Mg₂O₃Zn (P3̄m1), +2% strain applied along the [0001] axis; mBJ; theoretical smallest direct gap 4.739 eV
Ge₄SiSn (C2), [100], [010] shear strain component = +3.6%; DFT-PBEsol (remark: doubtful: the gap is so narrow that the bands may be crossed or inverted); theoretical smallest direct gap 0.492 eV
monoclinic soda ash, (100) biaxial strain, ε_∥ = +3.6%, ε_⊥ = 0; MACE-MPA-0 (machine-learned potential); energy relative to the unstrained cell 10.22 meV/atom; mean in-plane stress, positive in tension 3.356 GPa
CMo₂N₂Nb (Pm); MACE-MPA-0 (machine-learned potential); volume 11.1 Å³/atom
SnCdO2 (P4mm), on the lattice of SnZnO2; HSE06@PBE; theoretical band gap 0.99 eV
Au2In (P63/mmc); DFT-PBEsol; volume 18.7 Å³/atom
Ag2ClI (P3m1); PET-MAD-S 1.6 (machine-learned potential); formation energy -0.50 eV/atom
bismuth disulfide (BiS₂) (C2/m), -0.8% strain applied along the [100] axis; SCAN; mean electron effective mass 0.37 m_e